Computed values

C22H44N2O4 (P-1)
functional: r²SCAN+rVV10
elastic stiffness constant C24: -16.2 GPa
elastic stiffness constant C25: -7.7 GPa
elastic stiffness constant C26: 4.9 GPa
elastic stiffness constant C34: -13.0 GPa
elastic stiffness constant C35: -5.4 GPa
elastic stiffness constant C36: 7.1 GPa

NSc4 (C2/c)
functional: r²SCAN
log-log slope of magnetic moment versus volume: 1.21
incompressibility K: 76.7 GPa

LaRh3 (P63/mmc)
functional: r²SCAN
spectral reflectance R(λ) at 450 nm: 57 %
spectral reflectance R(λ) at 550 nm: 63 %
spectral reflectance R(λ) at 633 nm: 67 %
spectral reflectance R(λ) at 650 nm: 67 %

FeSi4As4 (P1)
functional: r²SCAN
elastic stiffness constant C24: 26.4 GPa
elastic stiffness constant C25: -9.9 GPa
elastic stiffness constant C26: -5.2 GPa
elastic stiffness constant C34: -12.2 GPa
elastic stiffness constant C35: 7.5 GPa
elastic stiffness constant C36: 1.4 GPa

BaMgSi2Zn2 (P-3m1)
functional: r²SCAN
ε″ (interband, 0.5 eV): 21
ε″ (interband, 0.75 eV): 14
ε″ (interband, 1 eV): 15
ε″ (interband, 1.25 eV): 14
ε″ (interband, 1.5 eV): 14
ε″ (interband, 2 eV): 19

Ca2CeCl8Rb (P2/m)
functional: r²SCAN+U
atomic volume: 32 Å3/atom

Ga4Yb (C2/m)
functional: r²SCAN
product of resistivity and electron mean free path along the least favourable axis: 51.0 ×10⁻¹⁶ Ω m²

C9H18N2O3S (P21)
functional: r²SCAN+SOC
SOC-corrected r2SCAN band gap: 5.16 eV